DFT results

* parallel-plate capacitor of wurtzite-type Al0.67Sc0.33N(0001) with both Pt(111) plates grounded, 8 cation planes thick, ordered alloy with zigzag chains of the rarer cation, fcc Pt strained to fit the film, abrupt single-domain model, with Si in place of all the outermost cations at its top interface, polarized away from the top interface: r2SCAN+rVV10 (remark: not checked against measurements) mid-film out-of-plane polarization as a fraction of the bulk value 101 %
* RP-phase Sr2TiO4 with 1 Hf_Ti per 4 f.u., P4/m, stress-free: PBEsol (remark: not checked against measurements) lowest optical phonon frequency at q = 0 (28-atom cell, no non-analytic correction) 45 cm⁻¹, Gamma-point frequency of the top optical branch (28-atom cell, nonanalytic term omitted) 852 cm⁻¹
* orthorhombic Ca2Pd2Cd (space group Immm, orthorhombic), relaxed using the r2SCAN functional, a the shortest axis and c the longest: HSE06 specific Sharvin conductance, (111) plane 0.582 ×10¹⁵ S/m²
* reaction Nb(Cp)* + H* → Nb* + CpH* on Si-terminated NbSi2(10-12): harmonic transition-state theory on r2SCAN+rVV10//rev-vdW-DF2 (remark: the same calculation in rev-vdW-DF2 missed its lab check on barriers; the surface itself rearranges; the saddle has no imaginary mode on a rigid slab; the saddle is only one stage's, and another may be higher; the barrier may be too low, as DFT didn't follow the whole path; DFT didn't follow the whole path) log10 of the backward rate constant in site⁻¹ s⁻¹ at 300 °C and unit coverages -5.2
* SiBr(CH3)3 adsorbed on W(110): rev-vdW-DF2 (remark: this method missed its lab check) energy of adsorption (negative = exothermic) -0.77 eV, E_f (vs. CH4(g), SiH4(g), HBr(g), H2(g)) -1.08 eV
* gas-phase dissociative electron attachment e⁻ + dmap → CH2NMe2⁻ + MeCHO, parent molecule: 1-dimethylamino-2-propoxyl radical: CCSD(T)//ωB97X-D3(BJ) (remark: not checked against measurements) thermochemical threshold at 0 K 0.17 eV
* gaseous Hf(NEt2)2⁺, doublet, rearranged, cation of: bis(diethylamido)hafnium: ωB97X-D3(BJ) shortest hafnium–nitrogen distance 1.968 Å
* Si–N bond-breaking reaction between HF and Si(NH2)2F-NH2 (silicon nitride in the cluster approximation) under aqueous conditions, extra explicit waters: 3, etchant: 1 M, mechanism: associative: ωB97M-V/C-PCM//B3LYP-D4 (remark: this method missed its lab check; ωB97M-V's Si-N barriers are far below those from measured etch rates) free energy of activation ΔG_act (25 °C, max. rise from reactants or any prior minimum) 30.6 kJ mol⁻¹, log10 k (Eyring, per bond, k in s⁻¹, 25 °C, 1 M etchant) 7.4
* tetragonal W5Si3 (space group I4/mcm, tetragonal), Si antisite on the W site, Wyckoff site with 4 equivalent positions per conventional cell, point symmetry -42m: PBEsol + dilute-defect thermodynamics with r2SCAN vibrations (remark: not checked against measurements) log10 ceq (per lattice site) at 400 °C, stoichiometric composition -8.7, log10 of the equilibrium defect site fraction (per lattice site) at 400 °C, 0.2 at.% Si excess -2.8, log10 of the equilibrium defect site fraction (per lattice site) at 400 °C, 0.2 at.% W excess -11.7
* the midpoint of the slip by 1/6[11-2] on (111) in a random fcc Cu0.917Pd0.083 alloy, without segregation: r2SCAN (remark: rough) dilatation normal to the fault 0.06 Å
* the gas-phase dissociation Zr(iPr)(OMe)3⁻ → Zr(iPr)(OMe)2 + OCH3⁻: ωB97M-V//ωB97X-D3(BJ) (remark: not checked against measurements; the ion is at best metastable) energy change on dissociation at 0 K 3.14 eV
* amorphous InGaZnO4 (a-InGaZnO4), O atom (bonded to 3 Ga; 2.63 Å from the defect) at an O vacancy holding one H (charge +1; as H on metal; the missing O was bonded to 1 Ga and 2 Zn; nearest metals Ga at 1.7 Å, Zn at 2.2 Å, Zn at 2.3 Å, Ga at 3.2 Å and Ga at 3.4 Å): r2SCAN (remark: such values missed their lab check; a learned potential made the glass) ¹⁷O NMR quadrupolar coupling parameter C_Q 3.84 MHz, EFG asymmetry parameter η 0.53